DFT results

WCl5 on a GaN(0001) slab with NH2 on three out of four top Ga atoms and NH3 on the others, coverage 0.95 per nm², intact by HSE06-D3//r2SCAN+rVV10 (remark: not checked against measurements; the slab has an unscreened polarization field; a bond of the surface opens) => adsorption energy (negative if bound) -1.31 eV
EtSH adsorbed on chlorinated α-Al2O3(0001), with 5.1 terminal Cl and 5.1 bridging OH per nm², coverage 0.73 per nm², intact by rev-vdW-DF2//r2SCAN+rVV10 (remark: not checked against measurements) => adsorption energy (negative if bound) -0.57 eV
C2H6 adsorbed on α-cristobalite SiO2(101) with 4.9 F per nm², coverage 0.61 per nm², intact by r2SCAN+rVV10 (remark: not checked against measurements) => adsorption energy (negative if bound) -0.24 eV
SiHCl3 adsorbed on Si-terminated tetragonal MoSi2(112) precovered with 6.5 Br per nm², 1.24 nm² cell by rev-vdW-DF2 (remark: this method missed its lab check on clean surfaces; the surface itself rearranges; the layer rearranges into a lower form than its reference) => adsorption energy E_ads (negative = bound) -0.30 eV, ΔE_ads relative to the clean surface (positive = weaker adsorption) 0.10 eV